Simulation summary

galena (PbS) [Fm-3m], interstitial As
functional: DD-RSH-CAM
remark: a lower state may be missing; the guest may have taken a host atom's site; spin-orbit coupling matters here, and is left out; a charge may not be stable; this method missed its lab check
(3+/1+) level relative to the valence band maximum: 0.23 eV
(3+/1+) level's depth below the conduction band minimum: 0.36 eV

zero-bias junction of FE Hf0.5Zr0.5O2(001) (Pca2_1) with O-terminated RuO2(100) on both sides, 8 cation planes thick, ordered alloy, rutile RuO2 strained to fit the film, abrupt single-domain model, polarization counted from cubic fluorite, with 1/2 H added for each outermost cation at its top interface, polarized toward the top interface
functional: r2SCAN+rVV10
remark: not checked against measurements; an electrode reconstructed
P_⊥ (E = 0, mid-film structure, vs. cubic fluorite): 38.9 μC cm⁻²
out-of-plane lattice strain in the center of the film relative to bulk under the same in-plane strain: 0.3 %